{"formula": "hydroxylated (-111) surface of monoclinic HfO2 with 2.3 terminal and 2.3 bridging OH groups per nm²", "case": "O atom (in C2H7HfO3; bonded to H and Hf) of the adsorbed product of the step O-Hf(OMe)3* + H2O → O-Hf(OH)(OMe)2* + MeOH (earlier: Hf(OMe)4 monomer binds at O-H and loses OMe as MeOH), coverage 0.76 per nm²", "xc": "r2SCAN on r2SCAN+rVV10 geometries", "remark": "the product may have lower forms", "ground-state Bader charge of O [e]": -1.32, "Bader charge of O with the core hole (hole charge included) [e]": -0.78, "increase in the adsorbate's Bader electron population with the core hole (an overestimate of the charge transfer)": 0.24}
{"formula": "α-cristobalite SiO2(101) with 4.9 single silanols per nm²", "case": "surface O atom (bonded to Si, and to Ta of the adsorbate; 0.3 Å below the adsorbate-free surface's top heavy atom) beside the adsorbed product of the step O-TaCl4* + H2O → O-TaCl3(OH)* + HCl (earlier: TaCl5 binds at O-H and loses Cl as HCl), coverage 0.61 per nm²", "xc": "r2SCAN on r2SCAN+rVV10 geometries", "remark": "the product may have lower forms", "ground-state Bader charge of O [e]": -1.35, "Bader charge of O with the core hole (hole charge included) [e]": -0.81}
{"formula": "α-Al2O3", "sg": "R-3c", "case": "As on the O site (AsO), charge -1, atom: O with 4 Al at 1.78 to 2.20 Å, 2.8 Å from the defect", "xc": "r²SCAN", "ground-state Bader charge of O [e]": -1.68, "defect-induced change in the Bader charge on oxygen [e]": -0.01}
{"formula": "pristine surface of amorphous InGaZnO4", "case": "surface O atom (bonded to 3 Zn, and to Si of the adsorbate; 1.6 Å below the adsorbate-free surface's top heavy atom) beside intact adsorbed SiCl4, coverage 0.86 per nm²", "xc": "r2SCAN on r2SCAN+rVV10 geometries", "remark": "one small patch, and a learned potential made the glass; at best metastable, as a reacted form is lower", "ground-state Bader charge of O [e]": -1.42, "Bader charge of O with the core hole (hole charge included) [e]": -0.90}